DFT results

We ran r2SCAN+rVV10 on an orthorhombic WP2(010)/hexagonal Na3Sb(10-11) stack (remark: this method failed a lab check: work of separation) and found that its work of separation is 0.77 J/m².

When a cubic FeCo(110)/orthorhombic YScO3(001) stack is calculated with r2SCAN+rVV10, the shortest distance across is 1.89 Å and the interface dipole is 1.48 eV.

We ran r2SCAN+rVV10 on I4/mmm Ba2HfS4(001) on R-3m KPrS2(0001) and found that its work of separation is 0.22 J/m², its shortest distance across is 3.09 Å and its interface dipole is 0.72 eV.

When Pnma NaMgF3(010) on Fm-3m HfO2(110) is calculated with r2SCAN+rVV10 with HSE06 band edges, the valence offset (film less substrate) is -3.18 eV and the conduction offset (film less substrate) is 1.00 eV.

We ran r2SCAN with HSE06 band edges on Ti2Pd3 in contact with BP(110) (remark: this method failed its lab check) and found that its electron barrier is 1.25 eV and its hole barrier is 0.70 eV.

When Cu(111) on top of Y2SiO5(001) (X2 oxyorthosilicate type) is calculated with r2SCAN+rVV10, the spacing is 2.15 Å.

When a-Al0.5Ge0.5O1.27N0.32/GaN is calculated with r2SCAN with hybrid band edges (remark: a learned potential made the glass; this method failed a lab check: barrier for electrons), the electron barrier is 1.236 eV.

When a cubic CuAu3(100)/tetragonal TeO2(100) stack is calculated with r2SCAN+rVV10, the shortest distance across is 1.92 Å and the interface dipole is 0.73 eV.

When Sn-doped WSi2(110)/Si(001) interface (Sn on Si site) (areal density 1.12 × 10¹⁴ cm⁻²) is calculated with r2SCAN meta-GGA (remark: an idealized interface; this method failed its lab check), the electron barrier is 0.55 eV and the hole barrier is 0.23 eV.

We ran r2SCAN+rVV10 with HSE06 band edges on monolayer In2Se3-tet stacked on monolayer ZrNI (remark: this method failed a lab check: barrier for holes) and found that its hole barrier from the lower sheet into the upper is 0.095 eV.

When a-Mg0.8Y0.2O1.1/4H-SiC is calculated with r2SCAN meta-GGA (remark: a learned potential made the glass), the insulator density is 3.491 g/cm³ and the insulator's optical permittivity is 3.137.

We ran a dielectric-dependent hybrid + SOC on the β-AlxIn1−xGaO3 (x = 0.75)–β-(AlxGa1−x)2O3 (x = 0.125) heterointerface, strained to β-Al0.25In0.25Ga1.5O3 (−201) and found that its electron barrier from the first layer into the second is -0.407 eV, its calculated first layer's gap is 5.392 eV and its calculated second layer's gap is 5.054 eV.